| Formula | Symmetry | Method | Calculated onset–gap separation (E_onset − E_gap) [eV] | Direct absorption onset at α = 10 μm⁻¹ [eV] | α at 589 nm (direct transitions only) [per μm] | Ideal solar cell efficiency η (thickness L = 0.5 μm, direct absorption) [%] |
|---|---|---|---|---|---|---|
| K₂Bi₂SeS₃ | P1 | r²SCAN shifted to the HSE06 gap+SOC | 0.16 | 2.18 | 7.8 | 26.3 |
| HgFe(SCN)4 | I-4 | r²SCAN shifted to the HSE06 gap | 0.08 | 2.55 | 0.00 | 9.9 |
| NaPdPS₄ | I4/mcm | r²SCAN shifted to the HSE06 gap | 0.85 | 3.20 | 0.00 | 2.7 |
| Ag₃VO₄ | Pmn2₁ | r²SCAN shifted to the HSE06 gap | 0.62 | 3.75 | 0.00 | 6.6 |
| CdBeSe₂ | Pmn2₁ | r²SCAN shifted to the HSE06 gap | 0.27 | 3.59 | 0.00 | 10.3 |
| Cs3RbAu2P2 | Pm | r²SCAN+rVV10 shifted to the HSE06 gap | 0.25 | 2.14 | 8.6 | 25.0 |
| Cr₄O₂SeS | Pm | r²SCAN shifted to the HSE06 gap | 0.10 | 2.31 | 2.7 | 19.6 |
| Rb₂Pb₄O₇ | P-1 | r²SCAN shifted to the HSE06 gap | 0.12 | 3.38 | 2.0 | 18.7 |